First-principles data

Crystal	Symmetry	Theory	Crystal density [g/cc]	Average nearest-neighbor distance ⟨dNN⟩ [Å]	Lattice parameter a [Å]	Unit-cell parameter c [Å]	Average distance from the Pd site to its 12 nearest neighbors [Å]
rhombohedral Pd₂Ag₃	R-3m, no. 166	r2SCAN meta-GGA	11.00	2.821	2.841	34.75	2.832